Calculated properties

1. bismuth disulfide (C2/m, #12): the study of doping limits (r²SCAN+rVV10, against HSE06's band edges) n-type dopability limit below the conduction-band minimum (CBM) 0.52 eV
2. GaNbO₆Sr₂ (I4/m, #87), (001) slab: r²SCAN+rVV10 surface formation energy 1.48 J m-2
3. MgO₄Ti₂ (Cmcm, #63), (130) slab: DFT-r2SCAN surface formation energy 1.26 J m-2
4. AgAlS₄Sn (I-4, #82), (211) slab: DFT-r2SCAN (remark: perhaps lowered by a distortion) surface formation energy 0.59 J m-2
5. iron tetraphosphide (C222₁, #20): DFT-HSE06 calculated E_g 1.84 eV [experiment: FeP4 (monoclinic, P21/c): band gap = 0.32 eV (300 K, thermal gap, twice the resistivity activation energy, resistivity vs temperature)]
6. C40 niobium disilicide (P6₂22, #180), interstitial O: DFT-r2SCAN O binding energy (one added atom) 0.44 eV, relaxation volume of one O interstitial 7.5 Å^3, net spin moment change of the simulation cell after inserting one oxygen atom 0.00 Bohr magnetons
7. Lu₃SbSe₂ (P-3m1, #164): HSE06 with spin-orbit coupling calculated E_g 0.00 eV
8. MgBe2As2 (P-3m1): r²SCAN+rVV10 hydrogenic donor ionization energy E_D 15.1 meV, a_B* of a hydrogen-like donor 27.2 Å, effective static dielectric constant seen by a point charge 17.4
9. CuSb₃Si₂ (Cc, #9), (22-1) slab: DFT-r2SCAN surface formation energy 0.65 J m-2
10. Ba₁₂O₄₈PbSr₄Ti₁₅ (R3m, #160): r²SCANh net magnetization 0.00 Bohr magnetons per atom
11. O₁₂TeW₃ (P1, #1): DFT-r2SCAN atomic volume 12.6 Å³/atom
12. Ca₈La (I4/mmm, #139), (301) slab: DFT-r2SCAN work function 3.08 eV
13. AgBa (Pnma, #62): DFT-r2SCAN modulus of elasticity in shear 11 GPa, E 29 GPa
14. Ag₂SSnTe₂ (Cmc2₁, #36): DFT-r2SCAN ΔE_f -0.19 eV per atom
15. SiBr2Cl2 (P21/c), (10-2) surface: r²SCAN+rVV10 surface formation energy 0.09 J m-2
16. ordered AcCd₀.₅Zn₀.₅ (Fm-3m, #225), (110) slab: RPBE DFT-RPBE adsorption energy E_ads of H -0.31 eV, *CO adsorption energy ΔE from RPBE -0.62 eV, RPBE-calculated ΔE_ads(H) − ΔE_ads(CO) 0.31 eV